HSE06+D3(BJ) predicts that V_O near the interface of amorphous HfO2 deposited on monolayer WSe2 (3-coordinate site (bonded to Hf) in a-HfO2, 3.2 Å away from interface 1, electron chemical potential at the single-layer WSe2 VBM, O2 molecules as reservoir) (remark: one site in one model; the defect moves or rebonds away from this site; not checked against measurements) has an E_form(q = +1) of 4.33 eV and an E_form(q = 0) of 6.03 eV.

r2SCAN+rVV10 gives ZnO (wurtzite), Cd content 25% of cation sites (film orientation (0001), 0% biaxial strain, single quasi-random Zn36Cd12O48 supercell, lowest unconstrained path located for switching 48 formula units) (remark: not checked against measurements) a polarization reversal barrier of 60.1 meV per formula unit.

RPBE gives the F atom at the Cu/Ta2N coincidence interface with Cu(111) parallel to Ta-terminated trigonal Ta2N(0001) (one solute atom per 0.72 nm², with Ta2N strained -1.2% and -1.2% to fit a 13:9 surface-cell match at 13.9° rotation) (remark: the same calculation in r2SCAN missed its lab check; an idealized interface, with no sites tried inside the Ta2N; the conductor would break within itself first) a solute-induced change in the work of separation per solute atom in the Rice-Wang model, solute on the Ta2N side after fracture (negative = embrittling) of -2.55 eV.

LAK on r2SCAN geometries predicts that an In atom (bonded to 6 O; 3.00 Å from the defect) at interstitial H (charge -1; as a hydroxyl; nearest metals Zn at 2.5 Å, Zn at 2.7 Å, In at 2.7 Å, In at 3.0 Å and In at 3.0 Å) in a-In-Zn-O (cation ratio In:Zn = 2:1) (remark: such values missed their lab check, which had only other elements; a learned potential made the glass; the structure isn't a minimum in HSE06; it may ionize in a larger cell; metals trap two of the electrons, and in HSE06 such forms are almost never as stable as charge +1; includes a lasting rearrangement of the glass) has a ¹¹⁵In NQCC (C_Q) of 148 MHz.

r2SCAN on HSE06 geometries predicts that a vacancy–S defect pair (V_Ge–S_Ge) in diamond-cubic Ge [#227] (at the measured lattice, charge -1, spin 1/2, about Cs symmetry, nucleus: Ge with 3 Ge at 2.48 to 2.53 Å, with the most spin, mean of 2 alike) (remark: probably depends on the cell's size; sensitive to the k-mesh) has a Voronoi spin population of the atom of 0.154 electrons.

r2SCAN+rVV10 gives the reaction Ti(OiPr)4 → Ti(OiPr)3* + OiPr* (dissociative adsorption) on bare (101) surface of anatase TiO2 (A = 1.16 nm² per surface cell) a ZPE shift of the initial-state adsorption energy (before reaction) of 0.00 eV and a change in zero-point energy from the separated reactants to the product of -0.01 eV.

RPBE//r2SCAN+rVV10 gives the reaction Cl* + H* → HCl (ligand's removal by adsorbed hydrogen; following HCl → Cl* + H*) on uncovered Pt(111) surface (A = 1.07 nm² per surface cell) (remark: not checked against measurements; its electronic state is in doubt) an energy change of reaction, final state = separated products of 0.15 eV, a reaction energy ΔE before by-product desorption, products adsorbed of 0.35 eV and a product desorption energy of -0.20 eV.

RPBE//r2SCAN+rVV10 predicts that the removal of one surface atom as WF(g) on F-adsorbed W(100) (θ = 2.5 F/nm², initially adsorbate-free surface) (surface area of 0.80 nm² per cell) (remark: not checked against measurements; an upper bound; r2SCAN+rVV10's magnetism here may be an artefact) has a removal energy of the most easily removed site found, with surface species providing any ligands of 7.75 eV.

TASK predicts that interstitial O near the interface of orthorhombic Hf0.5Zr0.5O2(100) on amorphous SiO2 (1.6 Å into the orthorhombic Hf0.5Zr0.5O2 from interface 2, bonded to 2 Hf + 1 O + 1 Zr at charge +2, bonded to 1 Hf + 2 Zr at charge -2) (remark: one site in one model; its depth differs with its charge; the same calculation in HSE06 missed its lab check) has an effective correlation energy U_eff at charge state +1 of 0.92 eV.

r2SCAN ΔSCF gives an O atom (neighbours Ga at 1.84 Å (which has 4 O), Zn at 1.92 Å (4 O), Zn at 1.92 Å (4 O)) in a-Ga-Zn-O (cation ratio Ga:Zn = 1:2) (pristine, quenched model 6) (remark: not checked against measurements; a learned potential made the glass) an O 1s core-level binding energy shift relative to the O average in the defect-free film of -0.37 eV.

optB88-vdW on rev-vdW-DF2 geometries gives an ordered monolayer of the phosphonic acid C11H26NO3P (R-PO(OH)2 → RPO3H* + ½ H2, R = 11-aminoundecyl) on unmodified silver (111) (areal density 3.97 nm⁻², 2-molecule supercell) (remark: this kind of calculation missed its lab check; such changes were mostly too negative; noisy by about 0.05 eV) a coating-induced work function change of -1.05 eV.

DFT (r2SCAN) gives W5Si3 [#140] (W5Si3-type phase, stretched in the [001] direction under uniaxial stress conditions) a lateral strain in the [100] direction at 1% elongation of -0.2 %, a lateral strain in the [100] direction at 2.5% elongation of -0.6 % and a lateral strain in the [100] direction at 5% elongation of -1.2 %.